Computed values

* Lu5Se4S (I4/mmm), -3% biaxial strain in the (001) plane: PBEsol (remark: doubtful) E_strained − E_unstrained 25.66 meV/atom
* spinel MgTi2O4, +1.2% axial strain in the [111] direction: PET-OMAD-S (machine-learned potential) E_strained − E_unstrained 0.384 meV/atom, tension-positive uniaxial stress 1.217 GPa
* In2Ti2O7 (C2/m), +1% biaxial strain in the (001) plane: vdW-DF E_strained − E_unstrained 1.502 meV/atom, direction-averaged in-plane stress σip (positive for tension) 1.621 GPa
* TlAlPo2 (I4/mcm, No. 140), (001) plane strained biaxially by +4.5%, remaining dimensions unchanged: rSCAN E_strained − E_unstrained 18.48 meV/atom, direction-averaged in-plane stress σip (positive for tension) 1.724 GPa
* hcp Al (P63/mmc), +5.4% shear strain between [0001] and [11-20]: PBEsol (remark: doubtful: the k-mesh, or the interpolation on it, may be too coarse) E_strained − E_unstrained 2.989 meV/atom, shear stress 0.580 GPa
* YSc4Ir5 (P4/mmm), +0.8% biaxial strain in the (001) plane: PBEsol (remark: doubtful: the k-mesh, or the interpolation on it, may be too coarse) E_strained − E_unstrained 2.038 meV/atom, direction-averaged in-plane stress σip (positive for tension) 2.506 GPa
* PbSn2Se3 (Immm, No. 71), biaxial ε∥ = +2.25%, (001) plane: PBEsol E_strained − E_unstrained 8.426 meV/atom, direction-averaged in-plane stress σip (positive for tension) 2.149 GPa
* Sn3Ge2Si7 (P3m1, No. 156), (11-20) plane strained biaxially by +2%, remaining dimensions unchanged: r2SCAN+SOC E_strained − E_unstrained 10.57 meV/atom, direction-averaged in-plane stress σip (positive for tension) 3.382 GPa